CdPb5SeTe5 (P3m1, #156) / PET-OMAD-S (machine-learned potential) / C44: 27.51 GPa / Poisson's ratio (Voigt–Reuss–Hill average): 0.339 / longitudinal wave speed cL in a polycrystal: 2.778 km/s / transverse elastic wave velocity in the polycrystal: 1.370 km/s / ΘD (elastic): 145.2 K